First-principles data

formula	symmetry	functional	remark	ε(0)	measured
Mg2Ta2VO8	C2/c	r2SCAN+U and HSE06	-	13	-
In2TeS4	No. 87	r2SCAN and r2SCAN+rVV10	-	17	-
FeMg2F6	No. 136	r2SCAN+U and HSE06	-	6	-
InCrB2O6	No. 148	r2SCAN+U and HSE06	-	9	-
VTaO4	No. 65	r2SCAN+U and HSE06	-	62	-
UK2GeO6	No. 84	DFT (r2SCAN)	-	16	-
Al2CO	No. 33	DFT (r2SCAN)	-	11	-
RhAgCaF6	No. 102	DFT (r2SCAN)	has imaginary modes	6	-
α-SnS	-	r2SCAN and r2SCAN+rVV10	-	28	static permittivity 32 (orthorhombic, distorted NaCl)
Li4TeO5	No. 2	DFT (r2SCAN)	-	17	-
double perovskite RuTbSr2O6	-	r2SCAN and HSE06	-	22	-
AlScSr2O5	No. 46	DFT (r2SCAN)	-	16	-
Al2(PO4)(OH)3	C2/m	DFT (r2SCAN)	-	6	-
TiMgCu2Se4	No. 121	DFT (r2SCAN)	-	12	-
LiO2	No. 61	r2SCAN and HSE06	-	13	-
Al(OH)2Cl·2H2O	No. 15	r2SCAN and r2SCAN+rVV10	-	5	-